Calculated properties

formula; space group; case; method; remark; result
CrSiTe3; R-3; sheet, 2 layers; HSE06; -; largest local magnetic moment (spin contribution) 3.411 μB
K4ZnP2 (potassium zinc phosphide); R-3m; V_Zn⁰ defect, pure-element reservoirs, 28-atom supercell; r²SCAN; -; defect formation enthalpy ΔHf 2.08 eV
O4SbTa; Pc; -; PBEsol; -; bulk modulus 68 GPa
ZrTi2TaSi8 (zirconium titanium tantalum silicide); Pmm2; -; SCAN; -; electronic density of states near the Fermi level (within about 0.4 eV) 0.334 states/eV per atom
InGaSc2O6 (indium gallium scandium oxide); Cm; -; PBE; -; Sc–neighbour distance averaged over the 4 closest atoms 2.041 angstrom
Ti2GeO6; C2; -; rigid-ion Morse (force field); doubtful; "Hill-averaged shear modulus GH 18.67 GPa; Hill-averaged Young's modulus 52.33 GPa; highest phonon frequency at q = 0 for the cell used in the calculation 1006 cm-1; energy of mixing ΔE_mix (reference states: GeO2 and TiO2, both in space group P3121) 1.007 meV atom⁻¹; ν (Hill average) 0.402; longitudinal sound velocity vl (polycrystalline) 6.556 km s⁻¹"
BiSbSc2Se4Te2; Cm; -; PET-OMat-S+D3(BJ) (machine-learned potential); -; bulk modulus 44 GPa
intermetallic Sr6CaLa7; Pm; -; PBEsol; -; "ρ_calc 4.494 g/cm³; mean NN distance 3.749 angstrom; unit-cell parameter a 6.640 angstrom; b-axis lattice constant 3.813 angstrom; lattice parameter c 22.55 angstrom; interaxial angle β in the conventional cell 95.43 deg"
SrRh2Ge2 (strontium rhodium germanide); I4/mmm; -; PBE; -; electronic density of states near the Fermi level (within about 0.2 eV) 0.324 states/eV per atom
Co6NiPtSi8 (cobalt nickel platinum silicide); R3; -; MACE-MPA-0 (machine-learned potential); -; cell volume per atom 11.3 Å3/atom
Ga2CS; R3m; -; PBEsol; -; "theoretical max. energy gap near EF 0.765 eV; theoretical E_gap (HOMO-LUMO) 0.765 eV"
B20 GeRu; P2_13; -; SevenNet-0 (machine-learned potential); -; cell volume per atom 14.7 Å3/atom
TaAl; Cmmm; -; PBE; -; cell volume per atom 16.8 Å3/atom
CdSnSb2 (cadmium tin antimonide); P3m1; (11-20) surface, 9.2 Å thick film; LDA; doubtful: it includes the strain energy of another functional's geometry; E_surf 0.42 J/m²
intermetallic NiCu(1 0 0) surface; C2/m; 8.1 Å thick film; PBEsol; -; "mean NN distance 2.431 angstrom; distance between the top and bottom atomic planes of the slab 6.154 angstrom; smallest interatomic separation 2.397 angstrom"
Ge2PBr; -; sheet; HSE06@PBE; -; "theoretical max. energy gap near EF 1.567 eV; theoretical E_gap (HOMO-LUMO) 1.567 eV"